DFT results

Calculations on a Zn atom (bonded to 4 O; to 5 O without the defect; 2.67 Å from the defect) at an O vacancy (charge 0; the missing O was bonded to 1 In, 1 Ga and 2 Zn; nearest metals In at 1.5 Å, Ga at 1.8 Å, Zn at 2.2 Å, Zn at 2.7 Å and Ga at 3.5 Å) in amorphous InGaZnO4 (cooled at 3 K/ps) with LAK on r2SCAN geometries (remark: such values missed their lab check; a learned potential made the glass; includes a lasting rearrangement of the glass) yield a zinc-67 quadrupolar coupling C_Q of 32.7 MHz.